formula & space group & system & functional & result & experiment \\
\hline
CaGe$_{6}$N$_{8}$ & Imm2 & - & DD-r²SCANH with spin-orbit coupling & computed electronic band gap 4.89 eV & - \\
chalcopyrite GaAs$_{0.5}$P$_{0.5}$ & I-42d & temperature: 300 & Boltzmann equation in r²SCAN & mean phonon thermal conductivity at room temperature calculated with the r2SCAN functional 40.8 W/(m K); lattice thermal conductivity along the least conductive direction at room temperature (BTE, r2SCAN) 40.17 W/(m K); r2SCAN Boltzmann-transport lattice thermal conductivity anisotropy (highest/lowest direction) at room temperature 1.02; mean relative phonon linewidth at room temperature (BTE, r2SCAN) 0.53 %; fraction of the phonon thermal conductivity carried by interband tunneling at room temperature (r2SCAN BTE) 0.63 % & GaAs0.5P0.5 (alloy, F-43m): thermal conductivity = 0.14 W/(cm K) (polycrystal, 273 K, Te-, Se- or Si-doped, n = 2-4e18 cm-3) \\